First-principles data

At the PBEsol+D3(BJ) level, Hg3STe2 [C2] (C2 order with 48% unlike pairs) (remark: doubtful: it relaxed to a cell whose proportions differ from the given one's by over 8%) shows a configurational energy relative to the ordered C2 structure containing 38% unlike pairs of 9.340 meV per atom.